Calculated properties

ZnGaInO<sub>4</sub> (space group #10), zinc–aluminum defect pair (Zn<sub>Ga</sub>–Al<sub>Ga</sub>), Ga and Zn ordered in rows, charge 0, spin 1/2, about Cs symmetry, nucleus: O with 1 Al at 1.84 Å and 2 Zn at 2.09 to 2.10 Å, with the most spin by PBEsol on HSE06 geometries -> isotropic ¹⁷O HFCC -20.5 MHz, uniaxial hyperfine constant b of the oxygen-17 nucleus (A∥ = a + 2b) -64.3 MHz, C<sub>Q</sub>(¹⁷O) -4.84 MHz, atomic spin population (Voronoi partitioning) 0.425 electrons
monoclinic ZrO<sub>2</sub>, substitutional titanium impurity at the zirconium site, charge -2, spin 1, about C1 symmetry, nucleus: O with 3 Zr at 2.11 to 2.19 Å and 1 Ti at 2.31 Å, 2.31 Å from the atom with the most spin by DD-PBE0 on HSE06 geometries -> isotropic ¹⁷O HFCC 1.60 MHz, uniaxial hyperfine constant b of the oxygen-17 nucleus (A∥ = a + 2b) 0.51 MHz, C<sub>Q</sub>(¹⁷O) -0.71 MHz, atomic spin population (Voronoi partitioning) 0.027 electrons
sapphire (Al<sub>2</sub>O<sub>3</sub>), substitutional arsenic impurity at the aluminum site, charge -3, spin 1/2, about C1 symmetry, nucleus: O with 4 Al at 1.82 to 2.02 Å, 2.82 Å from the atom with the most spin by r2SCAN on HSE06 geometries (remark: this charge is never the stable one; in a test radical the isotropic part was over 25% off the all-electron value) -> isotropic ¹⁷O HFCC -31.6 MHz, uniaxial hyperfine constant b of the oxygen-17 nucleus (A∥ = a + 2b) -5.36 MHz
α-quartz SiO<sub>2</sub> (space group #154), phosphorus–carbon defect pair (P<sub>Si</sub>–C<sub>O</sub>), charge +1, spin 1, about C1 symmetry, nucleus: O with 1 P at 1.53 Å and 1 Si at 1.66 Å, 2.64 Å from the atom with the most spin by PBEsol on HSE06 geometries -> isotropic ¹⁷O HFCC -7.78 MHz, uniaxial hyperfine constant b of the oxygen-17 nucleus (A∥ = a + 2b) -2.94 MHz, C<sub>Q</sub>(¹⁷O) -6.63 MHz, atomic spin population (Voronoi partitioning) 0.045 electrons